DFT results

Formula; Space group; Functional; Remark; net magnetization [μB/atom]
Li3Mn8Al5; I4/mmm; r²SCAN; the magnetic order is undecided; 0.00
MoGeBi; I4/mmm; r2SCAN+rVV10; the magnetic order is undecided; 0.00
AlMoO3; P63/mmc; r2SCAN+U; -; 0.00
Co2Sc2Se5; I4/mmm; r2SCAN+rVV10; -; 0.00
MgGaCl3; R-3c; r²SCAN; -; 0.00
LiP (lithium monophosphide); P2_1/c; r²SCAN; -; 0.00
SnVO2; Pc; r2SCAN+U+rVV10; the magnetic order is undecided; 0.00
Cr3Mn3In2; P4/mmm; r²SCAN; -; 0.01
In4AsS3; I4/mmm; r²SCAN; -; 0.00
YTh2O2Se3; I4/mmm; r²SCAN; -; 0.00
TiMn7Ni8As8; F-43m; r²SCAN; -; 1.21
Sr8ScAl3Ru4O24; Pm-3m; r2SCAN+U; -; 0.00
SiSe (silicon monoselenide); P1; r2SCAN+rVV10; -; 0.00
Pt3Si; Cmcm; r²SCAN; -; 0.00
CuZnCoFeS4; P-42_1m; r2SCAN+rVV10; -; 0.00
Y2GeAs2; P3m1; r²SCAN; -; 0.00
Bi2PoTeS; P21/m; r2SCAN+D4; -; 0.00
Si2Sb2Te; P-6m2; r2SCAN+rVV10; -; 0.00
MnNb2MoN2; P4mm; r²SCAN; -; 0.00
Na4Li8Sn3Te2S10; C2; HSEsol; -; 0.00
P2S5; C2; rVV10; -; 0.00
CdCl2-type cobalt chloride; R-3m; r2SCAN+U+rVV10; -; 0.00
MnAu6Zn; P2_1/m; r²SCAN; -; 0.55
Ca2SnS4; P2/m; r2SCAN+rVV10; -; 0.00
Ca2La3Ge5; Cmcm; r²SCAN; -; 0.00
Ba2Ge; Fm-3m; r²SCAN; -; 0.00
CaTiO3 (calcium titanate); R-3; r²SCAN; -; 0.00
La3Ag3Al2; P2_1/m; r²SCAN; -; 0.00
Ni3VO5; R-3m; r2SCAN+U; -; 0.00
HgSn2SbAs; Imma; r2SCAN+rVV10; -; 0.00
Mo2SiO5; R32; r²SCAN; -; 0.00
Ca2CuNiN2; P42/mnm; GGA-PBEsol; the magnetic order is undecided; 0.17